Crystal & Symmetry & Method & Computed energy gap [eV] \\
\hline
AgZr2 & I4/mmm & LDA & 0.00 \\